Calculated properties

With r²SCAN, we obtain for MgIn$_2$ in C2/m, monoclinic a L* value of 96, a color coordinate a* of 0.00, a b* value of 0.00 and a CIE 1976 a,b chroma of 0.00. With r²SCAN, we obtain for Sc$_2$NiPt$_3$Ga$_2$ in P3m1, trigonal a L* value of 75, a color coordinate a* of 3, a b* value of 7 and a CIE 1976 a,b chroma of 7. With r²SCAN, we obtain for LaAu$_4$Ga$_4$ in P4$_2$/nmc, tetragonal a L* value of 83, a color coordinate a* of 0.00, a b* value of 0.00 and a CIE 1976 a,b chroma of 0.00. With r²SCAN, we obtain for YRh3P in I4mm a L* value of 80, a color coordinate a* of -1, a b* value of -2 and a CIE 1976 a,b chroma of 2. With r²SCAN, we obtain for WCr2Al in Fm-3m a L* value of 76, a color coordinate a* of 2, a b* value of -9 and a CIE 1976 a,b chroma of 9. Calculations on LaRuSn$_2$ in Cmcm, orthorhombic with r²SCAN yield a L* value of 70, a color coordinate a* of 2, a b* value of 2 and a CIE 1976 a,b chroma of 3. With r²SCAN, we obtain for HfRhPdGa in I$\bar{4}$m2, tetragonal a L* value of 78, a color coordinate a* of -4, a b* value of 2 and a CIE 1976 a,b chroma of 4. With r²SCAN, we obtain for La2ZnSi in Imm2 a L* value of 81, a color coordinate a* of -1, a b* value of 3 and a CIE 1976 a,b chroma of 3. With r²SCAN, we obtain for ScPd$_5$Sn in P4/mmm, tetragonal a L* value of 82, a color coordinate a* of -1, a b* value of 3 and a CIE 1976 a,b chroma of 3. Calculations on SrRhPdSb2 in P4/nmm with r²SCAN yield a L* value of 73, a color coordinate a* of 5, a b* value of 19 and a CIE 1976 a,b chroma of 19. With r²SCAN, we obtain for MgAu$_5$Zn in P4/mmm, tetragonal a L* value of 91, a color coordinate a* of -3, a b* value of 18 and a CIE 1976 a,b chroma of 18. Calculations on La2Ag3In in Fmmm with r²SCAN yield a L* value of 82, a color coordinate a* of 0.00, a b* value of 12 and a CIE 1976 a,b chroma of 12. Calculations on Sr4CaNb3O12 in Im-3m with r²SCAN yield a L* value of 38, a color coordinate a* of -3, a b* value of -6 and a CIE 1976 a,b chroma of 7. With r²SCAN, we obtain for BaPd$_3$In$_2$ in P6/mmm, hexagonal a L* value of 80, a color coordinate a* of -1, a b* value of 15 and a CIE 1976 a,b chroma of 15. With r²SCAN, we obtain for Ca$_8$NiAg$_2$ in C2/m, monoclinic a L* value of 87, a color coordinate a* of -2, a b* value of 7 and a CIE 1976 a,b chroma of 7. With r²SCAN, we obtain for ZrPtCuSi$_2$ in I$\bar{4}$m2, tetragonal a L* value of 77, a color coordinate a* of -2, a b* value of 1 and a CIE 1976 a,b chroma of 2. Calculations on LaAg$_{10}$Al$_2$ in Fmmm, orthorhombic with r²SCAN yield a L* value of 87, a color coordinate a* of 1, a b* value of 5 and a CIE 1976 a,b chroma of 5. With r²SCAN, we obtain for HfCoP in Pnma, orthorhombic a L* value of 76, a color coordinate a* of 3, a b* value of 4 and a CIE 1976 a,b chroma of 5. Calculations on L21 Co$_2$MnSn with r²SCAN yield a L* value of 75, a color coordinate a* of 0.00, a b* value of -6 and a CIE 1976 a,b chroma of 6. Calculations on Sc$_3$Ru$_2$Ge in P4/mmm, tetragonal with r²SCAN yield a L* value of 76, a color coordinate a* of 3, a b* value of 4 and a CIE 1976 a,b chroma of 5. With r²SCAN, we obtain for Hf$_2$As in Pnma, orthorhombic a L* value of 76, a color coordinate a* of 0.00, a b* value of 4 and a CIE 1976 a,b chroma of 4. Calculations on Ba$_2$Pd in Pnnm, orthorhombic with r²SCAN yield a L* value of 74, a color coordinate a* of 8, a b* value of 23 and a CIE 1976 a,b chroma of 24. Calculations on BaCuGa in P2$_1$3, cubic with r²SCAN yield a L* value of 80, a color coordinate a* of -2, a b* value of 2 and a CIE 1976 a,b chroma of 3. With r²SCAN, we obtain for LaYPd$_4$ in Cmcm, orthorhombic a L* value of 73, a color coordinate a* of 0.00, a b* value of -1 and a CIE 1976 a,b chroma of 1.